Calculated properties

With DFT-r2SCAN, we obtain for La<sub>3</sub>Li<sub>3</sub>Bi<sub>4</sub> (space group I-43d) a direction-averaged hole mass m<sub>h</sub> (harmonic mean) of 0.399 m0. Calculations on PN2Br5 (space group P1) with r2SCAN+D3(BJ) (remark: doubtful) yield a conduction-band effective mass of 1.45 m0.